With HSE06, we obtain for N on O's site in amorphous InGaZnO4 of low density (4.75 g/cm³) (at an O site originally bonded to Ga at 1.83 Å, Zn at 2.00 Å, In at 2.06 Å) (remark: a learned potential made the glass; not checked against measurements, and a related check on crystals missed; one site in one model) a reaction energy for filling the oxygen vacancy with ½N₂ (charge state 0 → -1, Fermi level at the CBM, negative if favorable) of 0.11 eV and a reaction energy for filling the oxygen vacancy with ½N₂ (charge state +2 → -1, Fermi level at the CBM, negative if favorable) of -0.69 eV.